{"formula": "NbRhP2", "sg": "Pnma", "xc": "r2SCAN", "interband contribution to ε_2 at 0.5 eV": 58, "interband contribution to ε_2 at 0.75 eV": 40, "interband contribution to ε_2 at 1 eV": 34, "interband contribution to ε_2 at 1.25 eV": 23, "interband contribution to ε_2 at 1.5 eV": 17, "interband contribution to ε_2 at 2 eV": 15}
{"formula": "C14 VBe2", "xc": "r2SCAN", "interband contribution to ε_2 at 3 eV": 15, "interband contribution to ε_2 at 5 eV": 7.3}